GaAlP₂ (P3m1, #156), at 8 GPa
functional: PET-OMAD-S+D3(BJ) (machine-learned potential)
mean κ_lat (T = 300 K): 35.90 W/m-K
κph(300 K) perpendicular to the c axis: 37.95 W/m-K
lattice thermal conductivity κL along c at 300 K: 31.78 W/m-K
orientation-averaged phonon thermal conductivity at 300 K for isotopically pure material: 36.73 W/m-K